Task: estimate the vdW-DF2 result for ZrInAl2 (P4/mmm) (remark: doubtful).
Answer: avg. Fermi velocity v<sub>F</sub> 5.933 10⁵ m/s